crystal	space group	system	functional	d_min(C–As), q = +1 [Å]	off-center distance of the C dopant, charge state +1 [Å]	d_min(C–Sb), q = -1 [Å]	off-center distance of the C dopant, charge state -1 [Å]
ordered AlSb0.75As0.25	P-43m	C substitutional on Al, alloy with an ordered atomic arrangement	HSE06 hybrid DFT	2.13	0.02	2.29	0.18